DFT results

- low-density amorphous InGaZnO4 (5.53 g/cm³), O atom (neighbours Ga at 1.81 Å (which has 4 O), Zn at 2.11 Å (4 O), In at 2.24 Å (4 O), In at 2.49 Å (5 O); 2.14 Å from the defect) at an O vacancy (charge +2; the missing O was bonded to 2 In and 1 Ga; nearest metals In at 2.2 Å, Ga at 2.3 Å, In at 2.4 Å, In at 3.3 Å and Ga at 3.6 Å): LAK with a full core hole on r2SCAN geometries (remark: such values missed their lab check; a learned potential made the glass) shift of the onset of the O K-edge absorption (relative to the same atom without the defect) -0.23 eV, shift of the centroid of the O K-edge absorption (relative to the same atom without the defect) -0.22 eV